When tin occupying the silicon site at a fault with the (4,1) stacking sequence on the (0001) plane of SiC [P6$_3$mc] (4H polytype, Zhdanov numbers counted towards the Si face, charge 0, relative to its hexagonal site in the bulk) is calculated with HSE06 on r2SCAN geometries (VASP) (remark: not checked against measurements), the E$_{site}$ at d = 0.3 Å from the fault center (cation-face side, cubic layer) is 0.043 eV, the E$_{site}$ (cubic stacking, 2.2 Å from the fault midplane toward the anion face) is 0.041 eV and the site energy ΔE in a hexagonal (h) stacking environment, 2.8 Å from the centre of the planar defect towards the cation-terminated face is 0.000 eV.
We ran HSE06 on r2SCAN geometries (VASP) on interstitial Li at the intrinsic stacking fault on (111) in Ge [Fd-3m] (charge +1, relative to its lowest site in the bulk) (remark: not checked against measurements; the reference site may not be converged) and found that its segregation energy at a site with 6 germanium neighbours, 1.6 Å from the fault centre is -0.100 eV.